Computed values

[r2SCAN and HSE06] O6PSr3 in Cmc21: stiffness matrix element C11 = 113 GPa, stiffness matrix element C12 = 33.2 GPa, stiffness matrix element C13 = 52.4 GPa, stiffness matrix element C22 = 74.6 GPa, stiffness matrix element C23 = 49.8 GPa, stiffness matrix element C33 = 107 GPa
[r2SCAN] Al5As3Se3 in Pmm2: stiffness matrix element C11 = 118 GPa, stiffness matrix element C12 = 13.7 GPa, stiffness matrix element C13 = 35.8 GPa, stiffness matrix element C22 = 110 GPa, stiffness matrix element C23 = 34.3 GPa, stiffness matrix element C33 = 78.9 GPa
[r2SCAN+rVV10 and r2SCAN] W2Se3S in P-6m2: stiffness matrix element C11 = 217 GPa, stiffness matrix element C12 = 46.1 GPa, stiffness matrix element C13 = 10.8 GPa, stiffness matrix element C33 = 48.7 GPa, stiffness matrix element C44 = 16.2 GPa
[r2SCAN+U and HSE06] Co2O6PdRh in R3: stiffness matrix element C11 = 357 GPa, stiffness matrix element C12 = 165 GPa, stiffness matrix element C13 = 164 GPa, stiffness matrix element C33 = 287 GPa, stiffness matrix element C44 = 125 GPa, stiffness matrix element C14 = -13.8 GPa
[r2SCAN+rVV10 and r2SCAN] Ba5OP2S in Cmc21: stiffness matrix element C11 = 76.3 GPa, stiffness matrix element C12 = 31.5 GPa, stiffness matrix element C13 = 27.8 GPa, stiffness matrix element C22 = 46.0 GPa, stiffness matrix element C23 = 28.7 GPa, stiffness matrix element C33 = 38.0 GPa
[r2SCAN and PBEsol+U] As2Ca2Mn in Cmc21: stiffness matrix element C11 = 104 GPa, stiffness matrix element C12 = 37.2 GPa, stiffness matrix element C13 = 32.8 GPa, stiffness matrix element C22 = 85.0 GPa, stiffness matrix element C23 = 33.9 GPa, stiffness matrix element C33 = 68.8 GPa
[r2SCAN] HfMgS6Sc2 in R3: stiffness matrix element C15 = -0.9 GPa
[r2SCAN+rVV10 and r2SCAN] As2MgSr2 in Cmc21: stiffness matrix element C11 = 98.4 GPa, stiffness matrix element C12 = 27.1 GPa, stiffness matrix element C13 = 27.3 GPa, stiffness matrix element C22 = 74.8 GPa, stiffness matrix element C23 = 30.9 GPa, stiffness matrix element C33 = 59.9 GPa
[r2SCAN] Ca3O7Ti2 in Imm2: stiffness matrix element C44 = 86.4 GPa, stiffness matrix element C55 = 68.8 GPa, stiffness matrix element C66 = 89.4 GPa
[r2SCAN] GeO2 in Ama2: stiffness matrix element C11 = 86.6 GPa, stiffness matrix element C12 = 21.7 GPa, stiffness matrix element C13 = 8.1 GPa, stiffness matrix element C22 = 55.3 GPa, stiffness matrix element C23 = 14.3 GPa, stiffness matrix element C33 = 52.1 GPa
[r2SCAN] MgSe3Zn2 in Cc: stiffness matrix element C11 = 98.4 GPa, stiffness matrix element C12 = 43.7 GPa, stiffness matrix element C13 = 36.2 GPa, stiffness matrix element C22 = 98.7 GPa, stiffness matrix element C23 = 37.1 GPa, stiffness matrix element C33 = 104 GPa
[r2SCAN] Mg4N12P6Se in I-43m: stiffness matrix element C11 = 228 GPa, stiffness matrix element C12 = 115 GPa, stiffness matrix element C44 = 93.6 GPa